{"formula": "bare Ru(0001) versus amorphous Al2O3 with 7.2 OH per nm²", "case": "initial uptake of bis(cyclopentadienyl)ruthenium with no inhibitor, precursor at 10 Pa", "xc": "transition-state theory on r2SCAN+rVV10 (no better than guessing on published processes)", "remark": "this method missed its lab check on sticking probabilities; first steps on ideal surfaces, not a film's selectivity; one patch of a glass that a learned potential made; the slab has a lower form; this approach missed its lab check on selectivity; uptake on Ru(0001) may be too high", "log10 of the ratio of the uptake rate on Ru(0001) to that on Al2O3 at 150 °C": 20.1, "log10 of the ratio of the uptake rate on Ru(0001) to that on Al2O3 at 250 °C": 17.2, "log10 of the ratio of the uptake rate on Ru(0001) to that on Al2O3 at 350 °C": 15.1}